First-principles data

MnFe3 [P63/mmc]; GGA-PBEsol (remark: doubtful); lattice parameter a 4.883 angstrom; unit-cell parameter c 3.880 angstrom; ρ 9.223 g/cm³; average nearest-neighbor distance 2.395 angstrom
BaPbTi₂O₆ [Amm2, No. 38]; GGA-PBEsol; lattice parameter a 7.845 angstrom; unit-cell edge length b 5.620 angstrom; unit-cell parameter c 5.673 angstrom; ρ 7.121 g/cm³; average nearest-neighbor distance 2.031 angstrom; shortest Ti–X distance (X in the first shell) 1.859 angstrom
Zr₄FeCo [I422, No. 97]; r²SCAN; lattice parameter a 6.257 angstrom; unit-cell parameter c 5.671 angstrom; ρ 7.175 g/cm³; average nearest-neighbor distance 2.702 angstrom
FeMnO3 [P21/m], at 12 GPa; r²SCAN; lattice parameter a 5.159 angstrom; unit-cell edge length b 2.848 angstrom; unit-cell parameter c 6.551 angstrom; ρ 5.554 g/cm³; average nearest-neighbor distance 1.894 angstrom; shortest O–X distance (X in the first shell) 1.853 angstrom [expt.: FeMnO3 (bixbyite, Ia-3) at ambient pressure: density = 4.945 g/cm³]
In₈Ga₃ [C2/m, No. 12]; r²SCAN (remark: doubtful: the k-mesh, or the interpolation on it, may be too coarse); lattice parameter a 10.67 angstrom; unit-cell edge length b 4.355 angstrom; unit-cell parameter c 11.68 angstrom; lattice angle β of the conventional cell 102.7 deg
YLu₂Sc₃Pd₆ [Immm, No. 71], -1% uniaxial strain along [001]; r²SCAN; lattice parameter a 4.793 angstrom; unit-cell edge length b 6.754 angstrom; unit-cell parameter c 14.18 angstrom; ρ 8.771 g/cm³; average nearest-neighbor distance 2.876 angstrom; shortest Y–X distance (X in the first shell) 2.951 angstrom
Sr3CoC3P2N [Pm]; HSE; lattice parameter a 9.039 angstrom; unit-cell edge length b 5.720 angstrom; unit-cell parameter c 9.123 angstrom; ρ 3.432 g/cm³; average nearest-neighbor distance 1.902 angstrom; lattice angle β of the conventional cell 117.1 deg
Ti₂Mo₂CN [Imm2, No. 44], -3% biaxial strain in the (100) plane; r²SCAN; lattice parameter a 4.303 angstrom; unit-cell edge length b 4.145 angstrom; unit-cell parameter c 8.247 angstrom; ρ 7.082 g/cm³; average nearest-neighbor distance 2.026 angstrom; shortest Ti–X distance (X in the first shell) 2.005 angstrom
SmCoSi [P4/nmm, No. 129], at 3 GPa; GGA-PBEsol; lattice parameter a 3.846 angstrom; unit-cell parameter c 6.880 angstrom; ρ 7.746 g/cm³; average nearest-neighbor distance 2.494 angstrom; shortest Si–X distance (X in the first shell) 2.263 angstrom; maximum first-shell Si–neighbour separation r_max 2.263 angstrom [expt.: SmCoSi (PbFCl type, P4/nmm) at ambient pressure: a = 4.01, c = 6.776 Å]
Ni₃AlSi₂ [P4/mmm, No. 123], at 2.5 GPa; r²SCAN; lattice parameter a 2.803 angstrom; unit-cell parameter c 8.397 angstrom; ρ 6.525 g/cm³; average nearest-neighbor distance 2.391 angstrom
Ti₄SnSiC₂ [P6̄m2, No. 187]; r²SCAN; lattice parameter a 3.111 angstrom; unit-cell parameter c 13.24 angstrom; ρ 5.422 g/cm³; average nearest-neighbor distance 2.298 angstrom; shortest Sn–X distance (X in the first shell) 2.949 angstrom; maximum first-shell Sn–neighbour separation r_max 3.111 angstrom
NpSi₂ [C2/c, No. 15], +2% biaxial strain in the (010) plane; GGA-PBEsol; lattice parameter a 5.597 angstrom; unit-cell edge length b 5.444 angstrom; unit-cell parameter c 7.670 angstrom; ρ 8.919 g/cm³; average nearest-neighbor distance 2.518 angstrom; shortest Np–X distance (X in the first shell) 2.957 angstrom [expt.: unstrained NpSi2 (I41/amd): density = 9.027 g/cm³ (X-ray)]
1T-TiSe2 [P-3m1], +0.75% uniaxial strain along [1-100]; r2SCAN+D3(BJ); lattice parameter a 3.556 angstrom; unit-cell parameter c 6.015 angstrom; ρ 5.212 g/cm³; average nearest-neighbor distance 2.547 angstrom; shortest Se–X distance (X in the first shell) 2.547 angstrom; maximum first-shell Se–neighbour separation r_max 2.553 angstrom [expt.: unstrained TiSe2 (1T, P-3m1): a = 3.54, c = 6.01 Å; unstrained TiSe2 (hexagonal, P-3m1): density = 5.26 g/cm³]
WRu₂Ni₃Al₄ [P4mm, No. 99], +1% uniaxial strain along [110]; r²SCAN; lattice parameter a 2.946 angstrom; unit-cell parameter c 14.71 angstrom; ρ 8.719 g/cm³; average nearest-neighbor distance 2.517 angstrom; shortest Ni–X distance (X in the first shell) 2.465 angstrom; maximum first-shell Ni–neighbour separation r_max 2.946 angstrom
Co₂CuAl₃ [P3m1, No. 156]; GGA-PBEsol; lattice parameter a 2.666 angstrom; unit-cell parameter c 12.74 angstrom; ρ 5.559 g/cm³; average nearest-neighbor distance 2.508 angstrom
Cd₇HgS₇Se [R3m, No. 160], +1% uniaxial strain along [0001]; r²SCAN; lattice parameter a 4.173 angstrom; unit-cell parameter c 82.92 angstrom; ρ 5.144 g/cm³; average nearest-neighbor distance 2.561 angstrom; shortest Se–X distance (X in the first shell) 2.646 angstrom; maximum first-shell Se–neighbour separation r_max 2.662 angstrom
Cr₂OSBr₂ [Pmmn, No. 59], at 1 GPa; r2SCAN+rVV10; lattice parameter a 3.369 angstrom; unit-cell edge length b 4.435 angstrom; unit-cell parameter c 15.70 angstrom; ρ 4.415 g/cm³; average nearest-neighbor distance 2.276 angstrom; shortest Cr–X distance (X in the first shell) 2.092 angstrom
Zr₅S₈ [R3̄m, No. 166]; r²SCAN; lattice parameter a 7.279 angstrom; unit-cell parameter c 17.96 angstrom; ρ 4.307 g/cm³; average nearest-neighbor distance 2.568 angstrom
NbRuIrCu [Pmmm, No. 47], -1.2% biaxial strain in the (001) plane; r²SCAN; lattice parameter a 3.574 angstrom; unit-cell edge length b 3.875 angstrom; unit-cell parameter c 4.056 angstrom; ρ 13.29 g/cm³; average nearest-neighbor distance 2.636 angstrom; shortest Nb–X distance (X in the first shell) 2.636 angstrom
Cs₂MoF₆ [P3̄m1, No. 164]; r²SCAN; lattice parameter a 6.270 angstrom; unit-cell parameter c 4.996 angstrom; ρ 4.645 g/cm³; average nearest-neighbor distance 2.226 angstrom
Fe5PtPdNi [Amm2], +0.5% biaxial strain in the (001) plane; GGA-PBEsol; lattice parameter a 3.681 angstrom; unit-cell edge length b 7.433 angstrom; unit-cell parameter c 7.167 angstrom; ρ 10.83 g/cm³; average nearest-neighbor distance 2.559 angstrom; shortest Pt–X distance (X in the first shell) 2.553 angstrom
Zn₃CuS₄ [P4̄3m, No. 215]; r²SCAN; lattice parameter a 5.335 angstrom; ρ 4.241 g/cm³; average nearest-neighbor distance 2.294 angstrom; shortest S–X distance (X in the first shell) 2.277 angstrom; maximum first-shell S–neighbour separation r_max 2.322 angstrom
Sr2ErPt4Si3 [P-4m2]; GGA-PBEsol; lattice parameter a 4.298 angstrom; unit-cell parameter c 10.57 angstrom; ρ 10.26 g/cm³; average nearest-neighbor distance 2.642 angstrom; shortest Si–X distance (X in the first shell) 2.389 angstrom; maximum first-shell Si–neighbour separation r_max 3.039 angstrom
TlAlPo₂ [I4/mcm, No. 140], +4.5% biaxial strain in the (001) plane; HSE; lattice parameter a 9.186 angstrom; unit-cell parameter c 6.844 angstrom; ρ 7.468 g/cm³; average nearest-neighbor distance 2.914 angstrom; shortest Tl–X distance (X in the first shell) 3.422 angstrom; maximum first-shell Tl–neighbour separation r_max 3.833 angstrom
AgGaOS [P2₁/c, No. 14]; GGA-PBEsol; lattice parameter a 9.062 angstrom; unit-cell edge length b 5.235 angstrom; unit-cell parameter c 6.003 angstrom; ρ 5.263 g/cm³; average nearest-neighbor distance 2.089 angstrom; lattice angle β of the conventional cell 90.83 deg
VNbO₄ [P2₁/m, No. 11]; GGA-PBEsol; lattice parameter a 6.132 angstrom; unit-cell edge length b 3.893 angstrom; unit-cell parameter c 8.838 angstrom; ρ 3.272 g/cm³; average nearest-neighbor distance 1.859 angstrom; lattice angle β of the conventional cell 90.01 deg
BaRh3Ni2 [P6/mmm]; GGA-PBEsol; lattice parameter a 5.345 angstrom; unit-cell parameter c 3.959 angstrom; ρ 9.550 g/cm³; average nearest-neighbor distance 2.606 angstrom
Cs2YbBrCl3 [C2/m]; HSE; lattice parameter a 7.798 angstrom; unit-cell edge length b 17.36 angstrom; unit-cell parameter c 5.375 angstrom; ρ 3.940 g/cm³; average nearest-neighbor distance 2.928 angstrom
Ge₄Si₅C₃ [Pm, No. 6], at 4 GPa; r²SCAN; lattice parameter a 6.120 angstrom; unit-cell edge length b 3.529 angstrom; unit-cell parameter c 8.606 angstrom; ρ 4.172 g/cm³; average nearest-neighbor distance 2.028 angstrom; shortest C–X distance (X in the first shell) 1.894 angstrom
Ag₂ZnSnSTe₃ [Cm, No. 8], -1% biaxial strain in the (001) plane; GGA-PBEsol; lattice parameter a 8.368 angstrom; unit-cell edge length b 8.584 angstrom; unit-cell parameter c 7.584 angstrom; ρ 5.936 g/cm³; average nearest-neighbor distance 2.509 angstrom; shortest Zn–X distance (X in the first shell) 2.346 angstrom
CrCo₂Ge [P4/mmm, No. 123], at 2 GPa; GGA-PBEsol; lattice parameter a 3.906 angstrom; unit-cell parameter c 2.957 angstrom; ρ 8.923 g/cm³; average nearest-neighbor distance 2.450 angstrom; shortest Ge–X distance (X in the first shell) 2.450 angstrom; maximum first-shell Ge–neighbour separation r_max 2.957 angstrom
ZrTiVN₃ [P3m1, No. 156], +1.6% biaxial strain in the (0001) plane; r²SCAN; lattice parameter a 3.116 angstrom; unit-cell parameter c 7.322 angstrom; ρ 6.258 g/cm³; average nearest-neighbor distance 2.151 angstrom; shortest N–X distance (X in the first shell) 2.117 angstrom; maximum first-shell N–neighbour separation r_max 2.258 angstrom